## calcio-olivine (dicalcium silicate)
r2SCAN results
depth of the self-trapped hole's level: 2.14 eV
hole self-trapping energy: 0.748 eV

## K₂Sb₄O₁₁ (C2/m)
r2SCAN results
depth of the self-trapped hole's level: 2.38 eV
hole self-trapping energy: 1.00 eV
depth of the level of a hole self-trapped on O: 2.38 eV

## Ca₂Rb₃F₇ (I4/mmm)
r2SCAN results
depth of the self-trapped hole's level: 4.79 eV
hole self-trapping energy: 1.908 eV

## GaOF (P4₁2₁2)
r2SCAN results
depth of the self-trapped hole's level: 2.77 eV
hole self-trapping energy: 1.11 eV

## AlGa₂InO₆ (C2/c)
r2SCAN results
depth of the self-trapped hole's level: 1.66 eV
hole self-trapping energy: 0.58 eV

## NaCsSi₂O₅ (Pna2₁)
r2SCAN results
depth of the self-trapped hole's level: 2.65 eV
hole self-trapping energy: 1.213 eV

## Sn₆SiO₈ (P2₁)
r2SCAN results
depth of the self-trapped hole's level: 0.86 eV
hole self-trapping energy: 0.25 eV

## Ti₂LuNaO₆ (Pmn2₁)
r2SCAN results
depth of the self-trapped hole's level: 1.56 eV
hole self-trapping energy: 0.63 eV

## clinopyroxene MgGeO3 (C2/c)
r2SCAN results
depth of the self-trapped hole's level: 2.00 eV
hole self-trapping energy: 0.697 eV

## magnesite (MgCO3) (R-3c)
r2SCAN results
depth of the self-trapped hole's level: 2.18 eV
hole self-trapping energy: 0.871 eV

## ScMg₂SbO₆ (R3)
r2SCAN results
depth of the self-trapped hole's level: 2.08 eV
hole self-trapping energy: 0.791 eV

## PbSrO₂ (Pmmn)
r2SCAN+rVV10 results
depth of the self-trapped hole's level: 0.93 eV
hole self-trapping energy: 0.292 eV

## Al2Ge2O7 (C2/c)
r2SCAN results
depth of the self-trapped hole's level: 2.94 eV
hole self-trapping energy: 1.00 eV
depth of the level of a hole self-trapped on O: 2.94 eV

## SrSiTeO₆ (P312)
r2SCAN results
depth of the self-trapped hole's level: 2.27 eV
hole self-trapping energy: 0.924 eV

## aluminum arsenite (R3̄)
r2SCAN+rVV10 results
depth of the self-trapped hole's level: 1.52 eV
hole self-trapping energy: 0.36 eV
depth of the level of a hole self-trapped on O: 0.00 eV

## Ruddlesden-Popper Nb₂SrRb₂O₇
r2SCAN results
depth of the self-trapped hole's level: 1.96 eV
hole self-trapping energy: 0.74 eV
depth of the level of a hole self-trapped on O: 1.96 eV

## Al₁₀Ge₂O₁₉ (Pm)
r2SCAN results
depth of the self-trapped hole's level: 3.20 eV
hole self-trapping energy: 1.376 eV

## MoZrO₅ (C2/c)
r2SCAN results
depth of the self-trapped hole's level: 2.04 eV
hole self-trapping energy: 0.70 eV

## NASICON-type silver titanium phosphate
r2SCAN results
depth of the self-trapped hole's level: 1.84 eV
hole self-trapping energy: 0.86 eV

## ferroelectric orthorhombic zirconia
r2SCAN results
depth of the self-trapped hole's level: 1.51 eV
hole self-trapping energy: 0.52 eV

## TaKB₂O₆ (Pmn2₁)
r2SCAN results
depth of the self-trapped hole's level: 2.82 eV
hole self-trapping energy: 1.107 eV

## sodium alanate (I4₁/a)
r2SCAN results
depth of the self-trapped hole's level: 4.24 eV
hole self-trapping energy: 1.284 eV

## lithium tungstate-IV (C2/c)
r2SCAN results
depth of the self-trapped hole's level: 2.36 eV
hole self-trapping energy: 0.862 eV

## L-antimony(III) oxyfluoride
r2SCAN+rVV10 results
depth of the self-trapped hole's level: 1.28 eV
hole self-trapping energy: 0.21 eV

## layered perovskite strontium orthotitanate
r2SCAN results
depth of the self-trapped hole's level: 1.59 eV
hole self-trapping energy: 0.52 eV
depth of the level of a hole self-trapped on O: 1.59 eV

## CeBa₆O₈ (Fm3̄m)
r2SCAN results
depth of the self-trapped hole's level: 1.10 eV
hole self-trapping energy: 0.31 eV

## Ba2NF (R-3m)
r2SCAN+rVV10 results
depth of the self-trapped hole's level: 0.90 eV
hole self-trapping energy: 0.358 eV

## Ga(NH3)3F3 (P21/c)
r2SCAN+rVV10 results
depth of the self-trapped hole's level: 4.14 eV
hole self-trapping energy: 1.665 eV

## lithium scandium bromide (C2)
r2SCAN+rVV10 results
depth of the self-trapped hole's level: 2.09 eV
hole self-trapping energy: 0.65 eV
hole hopping barrier: 0.187 eV

## ScAsO₃ (R3m)
r2SCAN results
depth of the self-trapped hole's level: 1.67 eV
hole self-trapping energy: 0.657 eV

## Ga₂Mg₃Se₆ (R3)
r2SCAN results
depth of the self-trapped hole's level: 0.79 eV
hole self-trapping energy: 0.259 eV

## Be₂PN₃ (Cmc2₁)
r2SCAN results
depth of the self-trapped hole's level: 1.37 eV
hole self-trapping energy: 0.081 eV